[r²SCAN] L21 Ni2HfAl: magnetic moment = 0.0 μB per atom
[optB86b-vdW] CuCdI3 [R-3m]: density = 5.79 g/cm³
[r²SCAN] NaZr4Se5 [P6_3/mmc]: magnetic moment = 0.1 μB per atom
[r²SCAN] Ca3Ni8Ag [R-3m]: volume = 15 Å³ per atom
[r²SCAN] YbNiAl [P-62m]: volume = 18 Å³ per atom
[r²SCAN] Nd3Lu4Mg13 [R3m], H_i (remark: 4f moments left out): binding energy of one added H atom = 0.53 eV, volume that one added H atom takes up = -0.1 Å³, change of the cell's net moment with one H atom added = 0.00 μB
[PBEsol] HfO2: polar orthorhombic HfO2 with 1 N, 1 Zr and 3 H added, and 1 Hf and 1 O removed, in charge state +2, structure d41cff: energy from the start = -0.21 eV
[r²SCAN] InAlS3 [Cc]: density = 3.21 g/cm³, energy above competing phases = 39 meV/atom, cohesive energy = 3.95 eV/atom